Simulation summary

compound  case  method  remark  result
pristine CoSi2(111) terminated by a complete Si–Co–Si triple layer  surface Si atom (bonded to 4 Co; 2.9 Å below the surface's top heavy atom; one of 9 alike)  PBEsol ΔSCF on r2SCAN+rVV10 geometries  its lab check passed, but had no case like this  Fermi-referenced Si 2p3/2 XPS binding energy calibrated to a single measured peak 99.52 eV; XPS chemical shift of Si 2p3/2 from the substrate component -0.05 eV
clean Si(100)-p(2×2) surface with asymmetric dimers  surface Si atom (bonded to 3 Si, and to Al of the adsorbate; 0.2 Å below the adsorbate-free surface's top heavy atom) beside intact adsorbed AlMe2Cl, 0.85 nm⁻² coverage  PBEsol ΔSCF on r2SCAN+rVV10 geometries  its lab check passed, but had no case like this; partly dissociated, with a bond stretched by over 18%; at best metastable, as a reacted form is lower  EB(Si 2p3/2) (adsorbate-free surface E_vac = 0, calibrated to one experimental line) 104.05 eV; XPS chemical shift of Si 2p3/2 from the substrate component -0.29 eV
α-cristobalite SiO2(101) with 4.9 single silanols per nm²  Si atom (in C6H16NSi; bonded to N and 2 C, and to O of the surface) of the adsorbed product of the step O-H* + SiMe3(NEt2) → O-SiMe2(NEt2)* + CH4, coverage 0.61 per nm²  r2SCAN ΔSCF on r2SCAN+rVV10 geometries  its lab check passed, but had no case like this; the product may have lower forms  EB(Si 2p3/2) (adsorbate-free surface E_vac = 0, calibrated to one experimental line) 106.92 eV; XPS chemical shift of Si 2p3/2 from the substrate component -1.72 eV; Si 2p3/2 BE shift from the substrate line (initial-state part only) -1.36 eV; final-state term of ΔEB(Si 2p3/2) relative to the substrate peak -0.36 eV
bare NiSi(010), in the setting Pnma, whose b is the shortest axis  surface Si atom (bonded to 5 Ni and Si, and to N of the adsorbate; 1.6 Å below the adsorbate-free surface's top heavy atom) beside reacted NF3 (split into N (on Ni and Si) and 3 × F (on Si)), coverage 0.89 per nm²  RPBE ΔSCF on r2SCAN+rVV10 geometries  its lab check passed, but had no case like this; the thin slab distorts; the surface is metastable, as it has a lower form; other products may be lower  Fermi-referenced Si 2p3/2 XPS binding energy calibrated to a single measured peak 99.90 eV; XPS chemical shift of Si 2p3/2 from the substrate component 0.23 eV
clean Cu(100) surface  Si atom (in C3H9Si; bonded to 3 C, and to 2 Cu of the surface) of the adsorbed product of the step SiMe3(NMe2) → SiMe3* + NMe2*, 0.99 nm⁻² coverage  RPBE ΔSCF on r2SCAN+rVV10 geometries  its lab check passed, but had no case like this; the product may have lower forms  Fermi-referenced Si 2p3/2 XPS binding energy calibrated to a single measured peak 99.65 eV
bare C54-TiSi2(001)  surface Si atom (bonded to 2 Si and 4 Ti, and to B of the adsorbate; 0.1 Å below the adsorbate-free surface's top heavy atom) beside intact adsorbed BCl3, coverage 0.64 per nm²  RPBE ΔSCF on r2SCAN+rVV10 geometries  its lab check passed, but had no case like this; the thin slab distorts; the surface is metastable, as it has a lower form  Fermi-referenced Si 2p3/2 XPS binding energy calibrated to a single measured peak 99.03 eV; XPS chemical shift of Si 2p3/2 from the substrate component -0.05 eV
β-Si3N4(0001) with 6.0 Si-H and 6.0 NH per nm²  surface Si atom (bonded to 3 N, and to O of the adsorbate; 0.1 Å below the adsorbate-free surface's top heavy atom) beside reacted atomic O (turned into OH (with H from the slab, on Si)), 0.67 nm⁻² coverage  r2SCAN ΔSCF on r2SCAN+rVV10 geometries  its lab check passed, but had no case like this; other products may be lower  EB(Si 2p3/2) (adsorbate-free surface E_vac = 0, calibrated to one experimental line) 105.84 eV; XPS chemical shift of Si 2p3/2 from the substrate component 0.22 eV; Si 2p3/2 BE shift from the substrate line (initial-state part only) -0.14 eV; final-state term of ΔEB(Si 2p3/2) relative to the substrate peak 0.36 eV
clean Ru(0001) surface  Si atom (in C2H6NSi; bonded to N, and to 3 Ru of the surface) of reacted SiH3(NMe2) (split into C2H6NSi (on Ru) and 3 × H (on Ru)), 0.99 nm⁻² coverage  r2SCAN ΔSCF on r2SCAN+rVV10 geometries  its lab check passed, but had no case like this; other products may be lower  Fermi-referenced Si 2p3/2 XPS binding energy calibrated to a single measured peak 99.54 eV
4H-SiC(0001), with one H on each top Si atom  surface Si atom (bonded to H and 3 C; level with the surface's top heavy atom; one of 12 alike)  HSE06 ΔSCF on r2SCAN+rVV10 geometries  -  silicon 2p3/2 ionisation energy referred to the vacuum level and calibrated against one measured line 105.52 eV; XPS chemical shift of Si 2p3/2 from the substrate component -0.12 eV
buckled-dimer Si0.5Ge0.5(100)p(2×2) surface without adsorbates  surface Si atom (bonded to Si and 2 Ge, and to Cl of the adsorbate; 0.5 Å below the adsorbate-free surface's top heavy atom) beside reacted SiMe3Cl (split into C3H9Si (on Ge) and Cl (on Si)), 0.82 nm⁻² coverage  r2SCAN ΔSCF on r2SCAN+rVV10 geometries  its lab check passed, but had no case like this; one random arrangement of the alloy; other products may be lower  EB(Si 2p3/2) (adsorbate-free surface E_vac = 0, calibrated to one experimental line) 104.99 eV; XPS chemical shift of Si 2p3/2 from the substrate component 0.78 eV; Si 2p3/2 BE shift from the substrate line (initial-state part only) 0.59 eV; final-state term of ΔEB(Si 2p3/2) relative to the substrate peak 0.19 eV